Simulation summary

ωB97X-D3(BJ) run on reactant-complex minimum on the gas-phase potential energy surface for the oxidative addition RhH(CO)3 + PH3 → RhH2(PH2)(CO)3, 2S+1 = 1 finished: length of the P–H bond that is cleaved in the reaction = 1.41 Å, Mayer bond order for the phosphorus–hydrogen bond that undergoes cleavage in the reaction = 0.95, d(Rh–P) for the bond formed by the reaction = 2.31 Å, Rh–P Mayer BO (bond made in the reaction) = 0.81, d(Rh–H) for the bond formed by the reaction = 3.24 Å, Rh–H Mayer BO (bond made in the reaction) = 0.00